In$_5$CoLa (P4/mmm, #123), neutral lanthanum-on-indium antisite (La$_\text{In}$) (12-fold site), supercell size: 28 atoms | DFT (r2SCAN) | mean outward shift of the defect site's first shell of neighbours: 0.026 Å | largest shift of a host atom: 0.085 Å
zinc-blende InSb (F$\bar{4}$3m, #216), neutral antimony vacancy (V$_\text{Sb}$), supercell size: 32 atoms | DFT (r2SCAN) (remark: doubtful) | net spin moment of the cell: 0.317 μB | largest spin moment on one atom: 0.021 μB
Mo$_9$WGe$_4$Si$_2$ (P1, #1), tin-for-silicon substitution (Sn$_\text{Si}$) (next to 10 Mo), site fraction 1/4 | DFT (r2SCAN) | density of states within about 0.4 eV of the Fermi level: 0.614 states/eV per atom
(100)-oriented Au$_3$Pt surface (I4/mmm, #139), thickness t = 10.3 Å | DFT (r2SCAN) | work function: 5.3 eV